DFT results

Q: What does r2SCAN give for CeNa3F7 (Cm, monoclinic)?
A: The net magnetization is 0.0 μB/atom.

Q: What does r2SCAN+U give for Cs2NiO2(O2) (C2/c)?
A: The net magnetization is 0.1 μB/atom.

Task: estimate the r2SCAN result for TaBS4 (I41/a, tetragonal).
Answer: E_f -0.5 eV/atom

Task: estimate the r2SCAN result for TcTi4Si2B (Ima2, orthorhombic).
Answer: cell volume per atom 14 Å³/atom

Q: What does r2SCAN give for Au2CuLaSi (I4mm, tetragonal)?
A: The E_f is -0.6 eV/atom.

Q: What does PBE give for KNb4O5F (P4/mmm)?
A: The theoretical density is 5.71 g/cm³, the energy relative to competing phases is -22 meV atom⁻¹, the cohesive energy is 6.47 eV/atom and the Fermi-level density of states is 0.21 per eV per atom.

Q: What does HSE06 give for Rb3LaSb2 (Ibam)?
A: The calculated minimum direct band gap is 1.52 eV.

Task: estimate the r2SCAN result for V2OSe2 (I4/mmm, tetragonal).
Answer: cell volume per atom 19 Å³/atom